DFT results

Q: What does r²SCAN give for kesterite Cu2CdGeSe4?
A: The net magnetization is 0.00 μ_B/atom.

Q: What does r2SCAN+U+rVV10 give for tetragonal NiV2O6 in P42/mnm, no. 136?
A: The volumetric mass density is 4.88 g/cm3 and the energy above the convex hull of competing phases is 81 meV/atom.

Task: estimate the r2SCANh result for MgS in F-43m.
Answer: net magnetization 0.00 μ_B/atom

Q: What does a calculation of effective masses (r2SCAN on HSE06's structure, without spin-orbit coupling) give for tetragonal Sr3Ga2O6 in I4/mmm, no. 139?
A: The electron effective mass for density of states calculations is 0.43 m₀, the m*_DOS,h is 2.26 m₀, the avg. mh* is 1.24 m₀, the smallest vertical gap to the next band up among states near the conduction band edge is 1.55 eV, the lightest principal electron mass is 0.32 m₀ and the m*e along the heaviest axis is 0.90 m₀.

Q: What does r²SCAN give for Rb2AgPS4 in P-1?
A: The net magnetization is 0.00 μ_B/atom.

Q: What does r²SCAN give for half-Heusler TiCoSb (slab: large) (remark: +0.43 eV on another face)?
A: The r2SCAN adsorption energy of H relative to that of O is 0.67 eV.

Q: What does HSE06 give for triclinic Y3Hf(PO4)4 in P1, no. 1?
A: The computed min. direct gap is 2.29 eV.

Q: What does HSE06 with spin-orbit coupling where it matters, at 300 K give for stannite-type Cu2ZnGeS4?
A: The hole density-of-states effective mass (HSE06) is 1.21 m₀.